With r2SCAN+D4, we obtain for CdCaOSe [P63mc] a volume per atom of 20.8 Å³ per atom.